the gas-phase reaction Sn(OEt)4 + NH3 → Sn(NH2)(OEt)3 + EtOH was studied in r2SCAN-D4//PBE0-D3(BJ) (remark: not checked against measurements; the saddle lies below the separated products; the barrier from the reactants' complex may be much higher), where its activation enthalpy at 298 K (one step, from separated reactants) equals -4.4 kJ/mol.
the gas-phase reaction BH2(vinyl) → BH + C2H4 was studied in ωB97M-V//PBE0-D3(BJ) (remark: not checked against measurements; the saddle lies below the separated products), where its activation enthalpy at 298 K (one step) equals 230.5 kJ/mol, its Gibbs energy of activation at 298 K and 1 bar (one step) equals 232 kJ/mol, its Gibbs energy of activation at 500 K and 1 bar (one step) equals 234 kJ/mol and its Gibbs energy of activation at 700 K and 1 bar (one step) equals 235 kJ/mol.
the gas-phase reaction C6H5NH2 + Si(CH3)(OSiH3)3 → CH4 + Si(OSiH3)3(NHC6H5) (second reactant: a molecular model of a methyl; surface modeled: a low-k organosilicate) was studied in PW6B95-D3(BJ)//ωB97X-D3(BJ) (remark: not checked against measurements), where its activation enthalpy at 298 K (from separated reactants, singlet path) equals 200.8 kJ/mol.
Within ωB97M(2)//PBE0-D3(BJ), the gas-phase reaction SiH2I2 + H2O → SiHI2(OH) + H2 (remark: not checked against measurements; the barrier from the reactants' complex may be much higher) is found to have an activation enthalpy at 298 K (one step, from separated reactants) of 141.1 kJ/mol.
the gas-phase reaction HN(CH3)2 + SiH(NH2)3 → H2 + Si(NH2)3(N(CH3)2) (second reactant: a molecular model of a hydride on nitride; surface modeled: silicon nitride) was studied in PW6B95-D3(BJ)//ωB97X-D3(BJ) (remark: not checked against measurements), where its activation enthalpy at 298 K (from separated reactants, singlet path) equals 108.6 kJ/mol.
Within ωB97M(2)//PBE0-D3(BJ), the gas-phase reaction GeH3(tBu) → GeH2 + isobutane (remark: the same calculation in ωB97M-V missed its lab check) is found to have an activation enthalpy at 298 K (one step) of 250.1 kJ/mol.
Within ωB97M-V//PBE0-D3(BJ), the gas-phase reaction Sr(C5Me5)2 + NH3 → Sr(C5Me5)(NH2) + C5Me5H (remark: not checked against measurements; the saddle lies below the separated products; the barrier from the reactants' complex may be much higher) is found to have an activation enthalpy at 298 K (one step, from separated reactants) of 63.3 kJ/mol, a Gibbs energy of activation at 298 K and 1 bar (one step, from separated reactants) of 109 kJ/mol, a Gibbs energy of activation at 500 K and 1 bar (one step, from separated reactants) of 140 kJ/mol and a Gibbs energy of activation at 700 K and 1 bar (one step, from separated reactants) of 170 kJ/mol.
the gas-phase addition MoO2I2 + SiH4 → MoH(O)(SiH3O)I2 was studied in PW6B95-D3(BJ)//ωB97X-D3(BJ) (remark: not checked against measurements), where its activation enthalpy at 298 K (from separated reactants, singlet path) equals 74.5 kJ/mol.
the gas-phase reaction Cu(dmap)2 → Cu(CH3N(CH2)CH2CH(CH3)O) + Hdmap (Hdmap: 1-dimethylamino-2-propanol, dmap: 1-dimethylamino-2-propoxide) was studied in RPBE//PBE0-D3(BJ) (remark: the same calculation in ωB97M-V missed its lab check on main-group barriers), where its activation enthalpy at 298 K (one step) equals 166.7 kJ/mol.
the gas-phase reaction Lu(OEt)3 → Lu(OH)(OEt)2 + C2H4 was studied in r2SCAN-D4//PBE0-D3(BJ) (remark: not checked against measurements), where its activation enthalpy at 298 K (one step) equals 264.7 kJ/mol.
the gas-phase reaction Ti(tBu)Cl3 → TiHCl3 + Me2C=CH2 was studied in PBE0-D3(BJ) (remark: not checked against measurements; the saddle lies below the separated products), where its activation enthalpy at 298 K (one step) equals 136.8 kJ/mol and its activation entropy at 298 K and 1 bar (one step) equals -4 J/(mol K).
Within ωB97M-V//PBE0-D3(BJ), the gas-phase reaction MoOBr3 + NH3 → MoOBr2(NH2) + HBr (remark: not checked against measurements; the barrier from the reactants' complex may be much higher) is found to have an activation enthalpy at 298 K (one step, from separated reactants) of 47.1 kJ/mol, a Gibbs energy of activation at 298 K and 1 bar (one step, from separated reactants) of 93 kJ/mol, a Gibbs energy of activation at 500 K and 1 bar (one step, from separated reactants) of 124 kJ/mol and a Gibbs energy of activation at 700 K and 1 bar (one step, from separated reactants) of 154 kJ/mol.
Within ωB97M(2)//PBE0-D3(BJ), the gas-phase reaction Te(SiMe3)2 + H2O → Te(SiMe3)(OH) + SiHMe3 (remark: not checked against measurements; the barrier from the reactants' complex may be much higher) is found to have an activation enthalpy at 298 K (one step, from separated reactants) of 313.9 kJ/mol.
the gas-phase reaction Ge(NHtBu)4 → Ge(NH2)(NHtBu)3 + Me2C=CH2 was studied in ωB97M-V//PBE0-D3(BJ) (remark: not checked against measurements), where its activation enthalpy at 298 K (one step) equals 265.9 kJ/mol, its Gibbs energy of activation at 298 K and 1 bar (one step) equals 268 kJ/mol, its Gibbs energy of activation at 500 K and 1 bar (one step) equals 270 kJ/mol and its Gibbs energy of activation at 700 K and 1 bar (one step) equals 272 kJ/mol.
the gas-phase reaction Al(dmap)I2 → Al(CH3)I2 + CH3N(CH3)CH2CHO (dmap: 1-dimethylamino-2-propoxide) was studied in ωB97M-V//PBE0-D3(BJ) (remark: this method missed its lab check on main-group barriers; the saddle lies below the separated products), where its activation enthalpy at 298 K (one step) equals 282.2 kJ/mol.
the gas-phase reaction Mo(cyclo[CH2CHCHCHCHCHCH])(CO)2 + HOSiH2OSiH2OH → MoH(cyclo[CH2CHCHCHCHCHCH])(OSiH2OSiH2OH)(CO)2 (second reactant: a molecular model of a pair of neighbouring silanols; surface modeled: silica) was studied in r2SCAN-D4//ωB97X-D3(BJ) (remark: not checked against measurements; a proton relay through the neighboring OH wasn't searched, and can be far lower), where its activation enthalpy at 298 K (from separated reactants, singlet path) equals -30.4 kJ/mol.
Within PBE0-D3(BJ), the gas-phase reaction WHF4 → WF3 + HF (remark: not checked against measurements; the products need a change of spin) is found to have an activation enthalpy at 298 K (one step) of 192.8 kJ/mol and an activation entropy at 298 K and 1 bar (one step) of 6 J/(mol K).
Within ωB97M(2)//PBE0-D3(BJ), the gas-phase reaction SiMe2(NMe2)2 + H2O → SiMe(NMe2)2(OH) + CH4 (remark: not checked against measurements; the barrier from the reactants' complex may be much higher) is found to have an activation enthalpy at 298 K (one step, from separated reactants) of 191.8 kJ/mol.
Within PBE0-D3(BJ)//ωB97X-D3(BJ), the bimolecular gas-phase exchange ReCl₅ + Si₂H₆ → ReHCl₄ + SiH₃SiH₂Cl (remark: not checked against measurements; strong spin-orbit coupling is left out) is found to have an activation enthalpy at 298 K (from separated reactants, triplet path) of 36.1 kJ/mol.
Within CCSD(T)//ωB97M-V, the gas-phase reaction CH3CH(CH3)NCCH2 → CH3CHCH2 + CH2CNH (remark: the same calculation in ωB97M-V missed its lab check on main-group barriers) is found to have an activation enthalpy at 298 K (one step) of 273.0 kJ/mol.
the gas-phase reaction Mo(OMe)6 + H2O → Mo(OH)(OMe)5 + MeOH was studied in PBE0-D3(BJ) (remark: not checked against measurements; the barrier from the reactants' complex may be much higher), where its activation enthalpy at 298 K (one step, from separated reactants) equals 58.5 kJ/mol and its activation entropy at 298 K and 1 bar (one step, from separated reactants) equals -178 J/(mol K).
the bimolecular gas-phase exchange MoF₆ + Si₂H₆ → MoHF₅ + SiH₃SiH₂F was studied in ωB97M-V//ωB97X-D3(BJ) (remark: not checked against measurements), where its activation enthalpy at 298 K (from separated reactants, singlet path) equals 88.0 kJ/mol.
Within ωB97M(2)//PBE0-D3(BJ), the gas-phase reaction ZnMeEt → ZnHMe + C2H4 (remark: not checked against measurements) is found to have an activation enthalpy at 298 K (one step) of 194.9 kJ/mol.
Within PBE0-D3(BJ)//ωB97X-D3(BJ), the bimolecular gas-phase exchange TaCl₅ + Si₂H₆ → TaHCl₄ + SiH₃SiH₂Cl (remark: not checked against measurements) is found to have an activation enthalpy at 298 K (from separated reactants, singlet path) of 67.0 kJ/mol.
Within r2SCAN-D4//PBE0-D3(BJ), the gas-phase reaction Ge2H6 + HF → GeH2(GeH3)F + H2 (remark: not checked against measurements; the barrier from the reactants' complex may be much higher) is found to have an activation enthalpy at 298 K (one step, from separated reactants) of 138.8 kJ/mol.
the gas-phase reaction Ge(OtBu)4 → Ge(OH)(OtBu)3 + Me2C=CH2 was studied in PBE0-D3(BJ) (remark: not checked against measurements), where its activation enthalpy at 298 K (one step) equals 221.2 kJ/mol and its activation entropy at 298 K and 1 bar (one step) equals 24 J/(mol K).
the gas-phase reaction InH2(NMe2) → InH3 + MeN=CH2 was studied in PBE0-D3(BJ) (remark: not checked against measurements), where its activation enthalpy at 298 K (one step) equals 140.0 kJ/mol and its activation entropy at 298 K and 1 bar (one step) equals 3 J/(mol K).
Within ωB97M(2)//PBE0-D3(BJ), the gas-phase reaction Hf(NMe2)3(O2CH) → HfH(NMe2)3 + CO2 (remark: not checked against measurements) is found to have an activation enthalpy at 298 K (one step) of 180.9 kJ/mol.
Within PBE0-D3(BJ)//ωB97X-D3(BJ), the abstraction reaction Al(C₂H₅)₃ + CH₃ → Al(C₂H₄)(C₂H₅)₂ + CH₄ in the gas phase (remark: the same calculation in ωB97M-V missed its lab check on activation energies) is found to have an activation enthalpy at 298 K (from separated reactants, doublet path) of 25.3 kJ/mol.
the gas-phase reaction InCl2(NiPr2) → InHCl2 + iPrN=CMe2 was studied in ωB97M(2)//PBE0-D3(BJ) (remark: not checked against measurements), where its activation enthalpy at 298 K (one step) equals 137.7 kJ/mol.
the gas-phase reaction IrCl3 + NH3 → IrCl2(NH2) + HCl was studied in ωB97M(2)//PBE0-D3(BJ) (remark: not checked against measurements; the products need a change of spin; the barrier from the reactants' complex may be much higher), where its activation enthalpy at 298 K (one step, from separated reactants) equals 0.8 kJ/mol.
Within CCSD(T)//ωB97X-D3(BJ), the abstraction reaction ZrF₄ + CH₃ → ZrF₃ + CH₃F in the gas phase (remark: the same calculation in ωB97M-V missed its lab check on activation energies; its basis overbinds saddles with such heavy atoms, so the barrier is probably too low) is found to have an activation enthalpy at 298 K (from separated reactants, doublet path) of 217.0 kJ/mol.